ScOCl (Pmmn), sheet, 1 layer by r2SCAN+rVV10 → electron affinity 3.88 eV
Ag3CuLaSi2 (Pm) by PET-OMAD-S (machine-learned potential) → V/N 17.6 Å³ per atom
LaLi3As2 (P-3m1), (10-10) slab, 11.2-Å-thick slab by HSE06 hybrid DFT → ⟨d_NN⟩ 2.600 angstrom, slab thickness d between the centres of the outermost atoms 10.04 angstrom, shortest interatomic distance 2.388 angstrom
PtCu (I41/amd), (001) surface, 20.9 Å film by HSE06 hybrid DFT → electron work function 5.43 eV
W5Si3 (C2/c), Zr substituting for W (15-fold site), 1 in 20 by BEEF-vdW (remark: doubtful: it includes the strain energy of another functional's geometry) → ΔE_sub -1.19 eV
AgCu (P4/nmm), (100) surface, 8.5 Å film by vdW-DF-C09 → electronic density of states near the Fermi level (within about 0.2 eV) 0.304 states/eV per atom
Pd2Te3 (R-3m), neutral interstitial Pd (Pd_i), 35-atom simulation cell, Pd-rich chemical potentials by r2SCAN meta-GGA → E_form -0.26 eV
ordered Mg0.25Zn0.75Te, (11-20) surface slab, ≈11-Å-thick layer by DFT (PBEsol) → electron affinity 3.38 eV
Ag2CaSiSe4 (I222), (100) slab, 10.6-Å-thick slab by HSE06 hybrid DFT → electron affinity 4.45 eV
Zn6AgTi (P4/mmm) by DFT (PBEsol) → electronic density of states near the Fermi level (within about 0.4 eV) 0.367 states/eV per atom
Y4SiPTeSe (P2/m) by r2SCAN meta-GGA → V/N 25.5 Å³ per atom
In6TeS2Se3 (Cm) by r2SCAN meta-GGA (remark: doubtful: it includes the strain energy of another functional's geometry) → heat of formation -0.65 eV per atom